{"compound": "V3TeSe5", "space_group": "Cm, No. 8", "method": "rMS-RPBEl", "remark": "doubtful: it includes the strain energy of another functional's geometry", "ΔH_mix relative to VTe2 (C2/m) and VSe2 (C2/m) [meV per atom]": -27.65}